Calculated properties

Calculations on Li2CdGeSe4 (Pmn2_1) with r2SCAN+rVV10 yield a volume of 24.3 Å³ per atom.

Calculations on iron sesquisulfide (Cc) with r²SCAN yield a volume of 21.3 Å³ per atom.

With r2SCAN+rVV10, we obtain for RuTeS (R-3) a volume of 18.5 Å³ per atom.

With r2SCAN+U+rVV10, we obtain for TiTaF7 (I4mm) a volume of 13.7 Å³ per atom.